Computed values

Compound	Functional	Remark	Result
one W adatom at the A step of Zr(0001), the step with a square microfacet	GGA-PBEsol	the same calculation in r2SCAN+rVV10 missed its lab check on barriers; the adatom is metastable, as it's lower once it enters or rearranges the surface; it may sink or react before it hops; a lower route may have been missed	Ed on the upper terrace (hop mechanism) 0.399 eV
single gold adatom at the B-type step edge, with its triangular microfacet, on osmium (0001)	r²SCAN+rVV10	this method missed its lab check on barriers	Ed on the upper terrace (hop mechanism) 0.150 eV; step-edge diffusion barrier (hopping along the step's foot) 0.444 eV; hopping barrier for interlayer transport down the step, measured from the upper-edge site 0.314 eV; additional step-edge barrier for hopping down, taken as descent saddle energy minus terrace saddle energy 0.044 eV
one W adatom at the A step of Cu(111), the step with a square microfacet	RPBE	the same calculation in r2SCAN+rVV10 missed its lab check on barriers; the adatom is metastable, as it's lower once it enters or rearranges the surface	Ed on the upper terrace (hop mechanism) 0.073 eV; step-edge diffusion barrier (hopping along the step's foot) 0.388 eV; hopping barrier for interlayer transport down the step, measured from the upper-edge site 0.724 eV; additional step-edge barrier for hopping down, taken as descent saddle energy minus terrace saddle energy 0.613 eV; descent saddle-point energy for the exchange mechanism, relative to the upper-edge adsorption site 0.030 eV; ESB for descent by exchange (descent transition state relative to terrace transition state) -0.081 eV
a single Al adatom at a B step (with a triangular microfacet), with Ge in every second site of its edge, of Al(111)	GGA-PBEsol	the same calculation in r2SCAN+rVV10 missed its lab check on barriers; the adatom is metastable, as it's lower once it enters or rearranges the surface; the added element's arrangement is assumed	Ed on the upper terrace (hop mechanism) 0.036 eV; step-edge diffusion barrier (hopping along the step's foot) 0.295 eV; hopping barrier for interlayer transport down the step, measured from the upper-edge site 0.113 eV; additional step-edge barrier for hopping down, taken as descent saddle energy minus terrace saddle energy 0.199 eV; descent saddle-point energy for the exchange mechanism, relative to the upper-edge adsorption site 0.005 eV; ESB for descent by exchange (descent transition state relative to terrace transition state) 0.091 eV
single Mg atom adsorbed at a close-packed step of Nb(110)	r²SCAN+rVV10	this method missed its lab check on barriers; the program warned about an electronic state; the slab's magnetism may be an artefact	Ed on the upper terrace (hop mechanism) 0.084 eV; hopping barrier for interlayer transport down the step, measured from the upper-edge site 0.555 eV; additional step-edge barrier for hopping down, taken as descent saddle energy minus terrace saddle energy 0.583 eV; descent saddle-point energy for the exchange mechanism, relative to the upper-edge adsorption site 1.034 eV; ESB for descent by exchange (descent transition state relative to terrace transition state) 1.061 eV
single niobium adatom at the B-type step edge, with its triangular microfacet, on palladium (111)	RPBE	the same calculation in r2SCAN+rVV10 missed its lab check on barriers; the adatom is metastable, as it's lower once it enters or rearranges the surface; the slab's magnetism may be an artefact	Ed on the upper terrace (hop mechanism) 0.020 eV; step-edge diffusion barrier (hopping along the step's foot) 0.220 eV; hopping barrier for interlayer transport down the step, measured from the upper-edge site 1.248 eV; additional step-edge barrier for hopping down, taken as descent saddle energy minus terrace saddle energy 1.228 eV; descent saddle-point energy for the exchange mechanism, relative to the upper-edge adsorption site 0.074 eV; ESB for descent by exchange (descent transition state relative to terrace transition state) 0.054 eV